At the r²SCAN+rVV10 level, orthorhombic Cs1 I7(221) (space group Cmcm) shows a γ_surf of 0.13 J/m^2.
At the r²SCAN level, orthorhombic Au1 La1 Pd2(001) (space group Pmma) shows a γ_surf of 1.04 J/m^2.
At the PBEsol level, cubic Cu2 O1 Ti3(100) (space group P4_132) shows a γ_surf of 2.30 J/m^2.
According to r²SCAN, the (151) surface of Fe3Pd8 (space group Cmmm) has a γ_surf of 1.81 J/m^2.